Computed values

1. LaPdCuIn (R3m): DFT (r2SCAN) wavelength of the dip in R(λ) 480 nm, reflectance at the dip 37 %